When an O atom (bonded to 3 In; 3.61 Å from the defect) at interstitial H (charge +1; as a hydroxyl; nearest metals Zn at 2.3 Å, In at 2.6 Å, In at 2.7 Å, In at 2.8 Å and In at 3.0 Å) in amorphous indium zinc oxide with an atomic In:Zn ratio of 2:1 is calculated with LAK on r2SCAN geometries (remark: such values missed their lab check; a learned potential made the glass), the ¹⁷O quadrupole coupling C_Q (eQV_zz/h) is 4.40 MHz. When intact adsorbed Ta(NMe2)5 on bare (0001) β-Si3N4 (coverage 0.67 per nm²) is calculated with r2SCAN on r2SCAN+rVV10 geometries (remark: the surface is metastable, as it has a lower form; at best metastable, as a reacted form is lower), the adsorbate-induced vacuum level shift relative to the adsorbate-free surface is -1.86 eV. When substitutional Cl on the Si site at the Si-terminated CoSi2(111)/Ta-terminated WC-type TaN(0001) coincidence interface (substituting for Si 2.4 Å from the interface plane, one solute atom per 0.86 nm², matched at 7:12 surface cells, rotated by 10.9°, TaN strained by -2.2% and -2.2%) is calculated with r2SCAN (remark: not checked against measurements; an idealized interface, with no sites tried inside the TaN), the ΔE_seg from a substitutional site in bulk CoSi2 (negative = attractive) is -0.19 eV. When an O atom (bonded to 3 In and 1 Zn at 2.15 to 2.20 Å) in amorphous indium zinc oxide with an atomic In:Zn ratio of 5:1 (defect-free, quenched sample 4) is calculated with HSE06 on r2SCAN geometries (remark: such values missed their lab check; a learned potential made the glass), the ¹⁷O quadrupole coupling C_Q (eQV_zz/h) is 2.98 MHz. When vanadium at an interstitial site in WN (Pm-3m) is calculated with RPBE on r2SCAN geometries, the atomic magnetic moment of vanadium is 0.51 μ_B. When initially bare diamond(100), with symmetric dimers (2×1), after adsorbing 7.9 HCl per nm² (1.01 nm² cell) is calculated with r2SCAN+rVV10 (remark: from a provisional projection; r2SCAN+rVV10's magnetism here may be an artefact), the mean ICOHP per H-C bond, added H with 1 C neighbors is -8.58 eV and the mean H-C bond order (ICOBI) for added H bonded to 1 C is 0.88. We ran ωB97X-D3(BJ) on gas-phase ligand exchange between TaH3(CH3O)2 and SiH4 to form TaH4(CH3O) and SiH3OCH3 and found that its entropy change of the reaction at 298 K and 1 bar is 25.8 J/(mol K) and its reaction zero-point energy change ΔE_ZPE is 0.7 kJ mol⁻¹. We ran r2SCAN on S-substituted BP (F-43m, 1.56% S occupancy on the P site, 6.7×10²⁰ cm⁻³) (periodic array of neutral dopants, at the undoped r2SCAN lattice, site symmetry -43m) (remark: not checked against measurements) and found that its mean S nearest-neighbour bond length is 1.995 Å, its deviation of the sulfur position from the ideal site is 0.00 Å and its mean nearest-neighbour distance at the substitution site in the pristine host is 1.964 Å. We ran PBEsol ΔSCF on r2SCAN geometries on a pair made of Al substituting for Zr and Ga substituting for Zr in m-ZrO2 (charge 0, atom: O with 1 O at 1.50 Å and 1 Al at 1.86 Å, 1.9 Å from the defect) (remark: such values missed their lab check) and found that its O 1s core-level shift relative to the same site in the perfect crystal is 1.91 eV and its O 1s binding energy minus its site-averaged value in the defect-free lattice is 1.69 eV. We ran r2SCAN+rVV10 on the reaction O-H* + ZnEt2 → O-ZnEt* + C2H6 (first ligand exchange) on α-cristobalite SiO2(101) with 2.4 OSiMe3 and 2.4 OH per nm² (1.63 nm² cell) (remark: this method missed its lab check on barriers) and found that its activation energy from the adsorbed state is 0.85 eV, its ETS relative to the separated reactants is 0.08 eV, its reverse activation barrier Ea,r with respect to the adsorbed products is 1.74 eV and its overall energy barrier including desorption (largest rise from any state to a subsequent one) is 0.85 eV. We ran transition-state theory with Eckart tunneling on PBE0-D3(BJ)//ωB97X-D3(BJ) on the gas-phase conversion of BBr3 to BBr2SCH3 via protonolysis by CH3SH with release of HBr (remark: the same calculation in ωB97M-V missed its lab check on rates) and found that its log10 rate constant (cm3 molecule-1 s-1, 100 °C, high-P limit) is -17.8, its log10 rate constant (cm3 molecule-1 s-1, 200 °C, high-P limit) is -17.1, its log10 rate constant (cm3 molecule-1 s-1, 300 °C, high-P limit) is -16.6 and its log10 rate constant (cm3 molecule-1 s-1, 400 °C, high-P limit) is -16.1. We ran transition-state theory on rev-vdW-DF2//r2SCAN+rVV10 on the reaction O-H* + WF6 → O-WF5* + HF (first ligand exchange) on hydroxylated wurtzite ZnO(10-10) with 3.0 terminal OH, 3.0 bridging OH and 3.0 H2O per nm² (1.34 nm² cell) (remark: r2SCAN+rVV10 missed its lab check on barriers; other bonds change too) and found that its log10 of the rate in s⁻¹ per unoccupied site for gas-phase reactant at 1 Torr crossing the barrier at 300 °C is 3.9, its log10 of the rate in s⁻¹ per unoccupied site for gas-phase reactant at 1 Torr crossing the barrier at 400 °C is 3.5, its log10 k (s⁻¹) for barrier crossing from the adsorbed state, 100 °C is 0.2, its log10 k (s⁻¹) for barrier crossing from the adsorbed state, 200 °C is 3.0, its log10 k (s⁻¹) for barrier crossing from the adsorbed state, 300 °C is 4.7 and its log10 k (s⁻¹) for barrier crossing from the adsorbed state, 400 °C is 6.0.